r²SCAN run on amorphous InGaZnO4, O atom (bonded to 2 Ga and 1 Zn; to 1 In, 1 Ga and 2 Zn without the defect; 3.77 Å from the defect) at interstitial H (charge +1; as a hydroxyl; nearest metals Ga at 2.3 Å, Zn at 2.6 Å, In at 2.8 Å, In at 2.9 Å and In at 3.0 Å) (remark: such values missed their lab check; a learned potential made the glass; includes a lasting rearrangement of the glass) finished: ¹⁷O C_Q = -3.97 MHz, ηQ = 0.81